First-principles data

Q: What does r2SCAN+rVV10 give for a polar o-phase (Pca21) Hf0.5Zr0.5O2 (111) layer between two grounded Rh (111) contacts (6 cation planes thick, ordered alloy, fcc Rh strained to fit the film, abrupt single-domain model, polarization counted from cubic fluorite, with 1/2 O added for each outermost cation at its top interface, polarized toward the top interface, at the interface that the polarization points toward) (remark: not checked against measurements; the film reconstructed here)?
A: The area-normalised count of contacts from film zirconium to electrode rhodium is 13.3 per nm², the d_min(Zr_film–Rh_electrode) is 3.17 Å and the mean contact distance between the film's zirconium and the electrode's rhodium atoms is 3.35 Å.